Computed values

compound	space group	functional	mean Bader charge (Ba) [e]	mean Bader charge (Sb) [e]	mean Bader charge (I) [e]	mean Bader charge (Br) [e]
Ba6Sb3IBr2	C2/m	r2SCAN+rVV10	1.35	-1.85	-0.84	-0.87